DFT results

* TaNi in P4/mmm, #123: HSE06 volume per atom 14.0 Å³ per atom